Computed values

We ran DFT-r2SCAN on Mg+Si co-substituted Al0.67Sc0.33N in the zinc blende structure (cation site fractions: Mg 4.17%, Si 4.17%) (σ = 0, single SQS configuration, Al28Sc16Si2Mg2N48) (remark: not checked against measurements) and found that its ΔE relative to wurtzite is 95.3 meV per formula unit.